bare Ru(0001), surface Ru atom (bonded to 9 Ru, and to C of the adsorbate; 0.1 Å above the adsorbate-free surface's top heavy atom) beside reacted COS (split into CO (on Ru) and S (on Ru)), coverage 0.99 per nm²
functional: r2SCAN ΔSCF on r2SCAN+rVV10 geometries
remark: its lab check passed, but had no case like this; other products may be lower
binding energy Eb of the ruthenium 3d5/2 level with respect to the Fermi energy after calibration to one experimental line: 279.93 eV
ruthenium 3d5/2 core-electron binding energy shift (ΔCEBE) from the same level in the substrate: -0.06 eV
initial-state term of ΔEB(Ru 3d5/2) relative to the substrate line: -0.23 eV
final-state (screening) contribution to the Ru 3d5/2 binding energy shift from the substrate line: 0.17 eV

clean RuAl(110) surface, surface Ru atom (bonded to 6 Al and 4 Ru, and to Cl and Al of the adsorbate; 0.1 Å above the adsorbate-free surface's top heavy atom) beside reacted AlMeCl2 (split into CH3AlCl (on Ru) and Cl (on Al and Ru)), 1.00 nm⁻² coverage
functional: r2SCAN ΔSCF on r2SCAN+rVV10 geometries
remark: its lab check passed, but had no case like this; its calibration, in a metal, may not carry over; other products may be lower
binding energy Eb of the ruthenium 3d5/2 level with respect to the Fermi energy after calibration to one experimental line: 278.81 eV